{"compound": "Fe5Ni4", "space_group": "I4/mmm", "method": "r²SCAN", "bulk modulus B [GPa]": 189}
{"compound": "TiMoTc2", "space_group": "Fm-3m", "method": "r²SCAN", "bulk modulus B [GPa]": 262}